{"formula": "clean Al(110) surface after uptake of 4.4 Cl atoms/nm²", "case": "simulation cell with a 0.90 nm² cross-section parallel to the surface", "xc": "r²SCAN+rVV10", "remark": "this method missed its lab check on level shifts", "Φ [eV]": 5.17, "change in surface work function compared with the surface before modification [eV]": 0.99}
{"formula": "an adlayer of N(CH3)3 on Cu(111)", "case": "0.9 nm² cell", "xc": "rev-vdW-DF2", "WF at 1.1 per nm² [eV]": 3.91, "layer-averaged Bader charge of the adsorbates at a surface density of 1.1 nm⁻² [e]": 0.05, "WF at 2.2 per nm² [eV]": 3.36, "layer-averaged Bader charge of the adsorbates at a surface density of 2.2 nm⁻² [e]": 0.01}
{"formula": "CoSi2(110) slab with Co/Si termination and an OH adsorbate layer", "case": "1.21 nm² of surface per periodic cell", "xc": "rev-vdW-DF2", "WF at 13.2 per nm² [eV]": 4.01, "layer-averaged Bader charge of the adsorbates at a surface density of 13.2 nm⁻² [e]": -0.76}
{"formula": "Ru", "sg": "P63/mmc", "case": "free-standing 0.49 nm diameter [0001] nanowire, 6 atoms per repeat", "xc": "r2SCAN meta-GGA", "remark": "this method missed its lab check on elements' work functions; magnetic here, unlike the bulk, perhaps spuriously", "work function Φ [eV]": 4.46}
{"formula": "Rh (metallic rhodium)", "sg": "Fm-3m, cubic", "case": "freestanding [100]-oriented nanowire, 0.64 nm in diameter,, 9 atoms per unit cell", "xc": "RPBE on rescaled r²SCAN geometries", "remark": "this method missed its lab check on elements' work functions", "work function Φ [eV]": 4.35}
{"formula": "adlayer of Cp on Al/Sc-terminated Al3Sc(111)", "case": "2.03 nm² of surface per periodic cell", "xc": "rev-vdW-DF2", "remark": "the surface itself rearranges; at best metastable in rev-vdW-DF2; a forced packing, past saturation", "WF at 3.9 per nm² [eV]": 4.13, "layer-averaged Bader charge of the adsorbates at a surface density of 3.9 nm⁻² [e]": -0.64}
{"formula": "pseudomorphic V on Cu(110)", "case": "1 monolayer", "xc": "r²SCAN+rVV10", "Φ [eV]": 4.20, "d_min(first layer–Cu_sub) [Å]": 2.57, "first-layer Bader charge per atom [e]": 0.58, "unsigned Hirshfeld spin moment per atom in the outermost layer [Bohr magnetons]": 2.74, "first moment of the top layer's d-projected DOS relative to E_F [eV]": 0.65}
{"formula": "adlayer of Cp on Al-terminated θ-CuAl2(001)", "case": "1.46 nm² of surface per periodic cell", "xc": "rev-vdW-DF2", "remark": "the surface itself rearranges", "WF at 4.8 per nm² [eV]": 4.40, "layer-averaged Bader charge of the adsorbates at a surface density of 4.8 nm⁻² [e]": -0.87, "WF at 5.5 per nm² [eV]": 4.15, "layer-averaged Bader charge of the adsorbates at a surface density of 5.5 nm⁻² [e]": -0.97}